## tetragonal Zn8Cu4Sc (I4/mmm)
r2SCAN results
energy of formation: -0.20 eV/atom

## monoclinic SnCdCu2Te2Se2 (100) (C2)
r²SCAN+rVV10 results
remark: may be polar
surface energy: 0.75 J/m2

## NaIn2PSe2 (I-4m2)
r²SCAN+rVV10 results
net moment: 0.00 μB/atom

## B20 CoGe (110)
r2SCAN results
surface energy: 1.19 J/m2

## triclinic Mo5Cu4O17 (P-1), nitrogen at the oxygen position
r²SCAN, against HSE06's band edges results
defect's acceptor level, above the valence-band top: 0.83 eV
defect's deepest level, from the nearer band edge: 0.83 eV

## AgHg2InSe4 (I-42m)
HSE06 results
calculated band gap: 0.34 eV

## yavapaiite-type BaGeP2O8 (C2/m)
a learned potential, on slabs that it relaxed and DFT didn't results
mean surface energy of the equilibrium shape, from slabs that a learned potential relaxed and DFT didn't: 0.87 J/m²
share of the equilibrium shape on its main form of face, from slabs that a learned potential relaxed and DFT didn't: 56 %
flatness of the equilibrium shape, from slabs that a learned potential relaxed and DFT didn't: 1.317
elongation of the equilibrium shape, from slabs that a learned potential relaxed and DFT didn't: 1.09
sphericity of the equilibrium shape, from slabs that a learned potential relaxed and DFT didn't: 0.86

## tetragonal Rb2TeCl4 (P4/mmm)
HSE06 results
calculated least direct gap: 2.34 eV

## hexagonal Zr4CdN3 (P63/mmc)
r2SCAN results
shear modulus: 91 GPa
Young's modulus: 232 GPa

## Sc16Cu32AgGa15 (Im-3m)
r2SCAN results
density: 7.01 g/cm³
energy above competing phases: 32 meV/atom
cohesive energy: 4.05 eV/atom
states at Fermi level: 0.36 per eV per atom

## ilmenite CdTiO3 (R-3), (0001) surface
r2SCAN results
remark: on (0001), next to Cd and O
barrier to splitting adsorbed H2 in r2SCAN: 0.40 eV
barrier to splitting gaseous H2 in r2SCAN: 0.315 eV
energy of H2's fragments side by side in r2SCAN: -0.42 eV
transition-state energy for splitting H2 in r2SCAN: 0.31 eV

## beta-PbO
G0W0 from r²SCAN results
calculated band gap by G0W0: 3.08 eV
experimental value: band gap = 2.8 eV (massicot)